First-principles data

When SbSi₆N₇ (P31c) (element: Si) is calculated with r²SCAN-L, the average ²⁹Si chemical shielding σ_iso is 352 ppm.